MoSi2 (space group I4/mmm), free-standing 0.59 nm thick (101) film, 6 atomic layers, both faces Si-terminated and cut 0.99 Å above the next Mo layer, with 7.4 Cl atoms/nm² adsorbed in an ordered layer on the top face by PBEsol on rescaled r²SCAN geometries (remark: this method missed its lab check on elements' work functions) => work function (mean of the top and bottom faces) 4.69 eV
titanium disilicide (space group Fddd, #70), freestanding nanowire (growth direction [100], diameter 0.75 nm), crystal axes a, b, c in increasing length, each repeating unit containing 15 atoms as Ti5Si10 by r2SCAN (remark: this method missed its lab check on elements' work functions; partly reconstructed from the ideal cut) => work function 4.41 eV
an adlayer of SiH3 on Mo(321), 1.11 nm² cell by rev-vdW-DF2 => work function (8.1 per nm²) 4.81 eV, mean Bader charge per adsorbate (8.1 per nm²) -0.36 e, work function (10.8 per nm²) 4.86 eV, mean Bader charge per adsorbate (10.8 per nm²) -0.28 e
rhodium aluminide (space group Pm-3m, #221), freestanding nanowire (growth direction [100], diameter 0.82 nm), 12 atoms per unit cell, composition Al6Rh6 by RPBE on rescaled r²SCAN geometries (remark: this method missed its lab check on elements' work functions) => work function 4.11 eV
an adlayer of atomic Si on Cu(111), 0.9 nm² cell by rev-vdW-DF2 (remark: lies above a mixture of thinner and denser layers in rev-vdW-DF2) => work function (11.1 per nm²) 4.74 eV, mean Bader charge per adsorbate (11.1 per nm²) 0.08 e
atomic N adlayer on the Si-terminated ZrSi2(021) surface (c < a < b), in-plane cell area 0.92 nm² by rev-vdW-DF2 (remark: the surface itself rearranges; lies above a mixture of thinner and denser layers in rev-vdW-DF2; may be far too high, as forms that rebuild the surface were set aside) => work function (13.1 per nm²) 4.66 eV, mean Bader charge per adsorbate (13.1 per nm²) -2.07 e
Ir (space group Fm-3m), free-standing 0.67 nm thick (111) film, 3 atomic layers, with 7.8 H atoms/nm² adsorbed in an ordered layer on the top face by RPBE on rescaled r²SCAN geometries (remark: this method missed its lab check on elements' work functions) => work function (mean of the top and bottom faces) 5.25 eV
Al(111) surface carrying 3.6 adsorbed nitrogen atoms per nm², with no termination before adsorption, surface area of 0.83 nm² per cell by rev-vdW-DF2//r²SCAN+rVV10 (remark: a rebuilt layer, which a real surface needn't reach; r2SCAN+rVV10 missed its lab check on level shifts) => work function 4.44 eV, change in work function from the unmodified surface 0.20 eV
fully strained (unrelaxed in-plane) epitaxial Pt layer on Zn(0001), 1 monolayer by r²SCAN+rVV10 => work function 5.43 eV, shortest distance from the first layer to substrate Zn 2.67 Å, Bader charge per atom of the first layer -0.27 e, magnitude of the top layer's Hirshfeld spin moment per atom 0.00 μB, top layer's d-band centre relative to the Fermi level -3.07 eV
single scandium atom on free-standing graphene with a four-atom vacancy centred on one C with its three neighbours, its 6 edge atoms each bonded to one H, adsorption geometry, 74-atom sheet under periodic boundary conditions by r²SCAN+rVV10 => work function (on the atom's side) 3.97 eV
fully strained (unrelaxed in-plane) epitaxial Al layer on Au(111), 1 monolayer by r²SCAN+rVV10 => work function 4.38 eV, shortest distance from the first layer to substrate Au 2.74 Å, Bader charge per atom of the first layer 0.66 e, magnitude of the top layer's Hirshfeld spin moment per atom 0.00 μB
adlayer of acac on Ni/Si-terminated NiSi(010) (axes b < a < c), 1.73 nm² cell, acac: acetylacetonate by rev-vdW-DF2 => work function (0.6 per nm²) 4.67 eV, mean Bader charge per adsorbate (0.6 per nm²) -2.18 e, work function (1.2 per nm²) 4.38 eV, mean Bader charge per adsorbate (1.2 per nm²) -2.20 e, work function (1.7 per nm²) 4.15 eV, mean Bader charge per adsorbate (1.7 per nm²) -2.18 e
an adlayer of CH2CHCHCH2 on Ru(0001), 1.02 nm² cell by rev-vdW-DF2 => work function (3.9 per nm²) 3.84 eV, mean Bader charge per adsorbate (3.9 per nm²) -0.52 e
fully strained (unrelaxed in-plane) epitaxial Ta layer on Ru(0001), 1 monolayer by r²SCAN+rVV10 => work function 5.49 eV, shortest distance from the first layer to substrate Ru 2.82 Å, Bader charge per atom of the first layer 0.29 e, magnitude of the top layer's Hirshfeld spin moment per atom 0.00 μB, top layer's d-band centre relative to the Fermi level 0.92 eV
pseudomorphic Ag overlayer on clean TaC(100), 1 monolayer by r²SCAN+rVV10 => work function 4.69 eV, shortest distance from the first layer to substrate C 2.27 Å, Bader charge per atom of the first layer -0.04 e, magnitude of the top layer's Hirshfeld spin moment per atom 0.00 μB, top layer's d-band centre relative to the Fermi level -4.15 eV
adsorbed CN on Si-terminated IrSi(011), with lattice axes ordered b < a < c, in-plane cell area 1.57 nm² by rev-vdW-DF2 (remark: the surface itself rearranges) => work function (7.6 per nm²) 7.31 eV, mean Bader charge per adsorbate (7.6 per nm²) -0.81 e, work function (8.3 per nm²) 7.57 eV, mean Bader charge per adsorbate (8.3 per nm²) -0.77 e, work function (11.4 per nm²) 9.08 eV, mean Bader charge per adsorbate (11.4 per nm²) -0.60 e
initially bare W(110), after adsorbing 3.5 Cl per nm², 0.85 nm² cell by r²SCAN+rVV10 (remark: this method missed its lab check on level shifts) => work function 4.50 eV, change in work function from the unmodified surface -0.43 eV
elemental rhodium (space group Fm-3m, #225), free-standing (100) slab, 1.14 nm thick,, 6 atomic planes, ordered array of 6.9 O adatoms per nm² on the upper surface by PBEsol on rescaled r²SCAN geometries (remark: this method missed its lab check on elements' work functions) => work function (mean of the top and bottom faces) 5.47 eV
fully strained (unrelaxed in-plane) epitaxial Au layer on Ir(100), 3 ML by r²SCAN+rVV10 => work function 5.30 eV, shortest distance from the first layer to substrate Ir 2.88 Å, Bader charge per atom of the first layer -0.04 e, magnitude of the top layer's Hirshfeld spin moment per atom 0.00 μB, top layer's d-band centre relative to the Fermi level -3.72 eV
OH adlayer on Si-terminated Mo5Si3(110), in-plane cell area 1.01 nm² by rev-vdW-DF2 => work function (13.9 per nm²) 4.57 eV, mean Bader charge per adsorbate (13.9 per nm²) -0.73 e
an adlayer of iPr-dad on Co/Si-terminated CoSi(100), 1.56 nm² cell, iPr-dad: 1,4-diisopropyl-1,4-diazabutadiene by rev-vdW-DF2 => work function (0.6 per nm²) 3.91 eV, mean Bader charge per adsorbate (0.6 per nm²) -1.46 e, work function (1.3 per nm²) 3.42 eV, mean Bader charge per adsorbate (1.3 per nm²) -1.50 e, work function (1.9 per nm²) 3.48 eV, mean Bader charge per adsorbate (1.9 per nm²) -1.36 e
pseudomorphic Ru overlayer on clean ZrN(100), 3 ML by r²SCAN+rVV10 => work function 4.33 eV, shortest distance from the first layer to substrate N 2.09 Å, Bader charge per atom of the first layer -0.24 e, magnitude of the top layer's Hirshfeld spin moment per atom 0.75 μB, top layer's d-band centre relative to the Fermi level -1.32 eV
nickel disilicide (space group Fm-3m, #225), free-standing (111) slab, 4.04 nm thick,, 39 atomic layers thick, Si surface and Ni subsurface layers on each side, 0.78 Å apart before relaxation by PBEsol on rescaled r²SCAN geometries (remark: this method missed its lab check on elements' work functions) => work function 4.58 eV
CoAl (space group Pm-3m), free-standing 1.2 nm thick (110) film, 6 atomic layers, with 8.9 N atoms/nm² adsorbed in an ordered layer on the top face by PBEsol (remark: this method missed its lab check on elements' work functions; the adsorbed layer is unstable against desorbing as molecules) => work function (mean of the top and bottom faces) 5.24 eV